amorphous InGaZnO4 (cooled at 3 K/ps), O atom (bonded to 1 Ga and 2 Zn; 3.80 Å from the defect) at interstitial H (charge -1; as a hydroxyl; nearest metals Ga at 2.6 Å, Ga at 2.6 Å, Zn at 3.1 Å, Zn at 3.1 Å and Zn at 3.2 Å); r²SCAN (remark: not checked against measurements; a learned potential made the glass; metals trap two of the electrons, and in HSE06 such forms are almost never as stable as charge +1; includes a lasting rearrangement of the glass; without the cell's charged background, about 0.2 eV higher per unit of positive charge; with the core hole its sign may differ); initial-state ΔBE(O 1s) vs. the O mean in the defect-free film: 0.09 eV; defect-induced initial-state shift in the O 1s binding energy of the same atom: -0.07 eV